Crystal	Case	Functional	CQ(⁶⁹Ga) [MHz]	EFG asymmetry (Vxx − Vyy)/Vzz	Atomic spin population (Voronoi partitioning) [electrons]	s-orbital spin population in the atom's PAW sphere [electrons]	Integrated d spin density inside the atomic PAW sphere [electrons]
hexagonal GaN	interstitial Ti (Ti_i), charge +3, spin 1/2, about Cs symmetry, nucleus: Ga with 4 N at 1.84 to 2.04 Å and 1 Ti at 2.51 Å, 2.51 Å from the atom with the most spin, mean of 2 alike	HSE06	-51.3	0.35	0.005	-0.001	0.003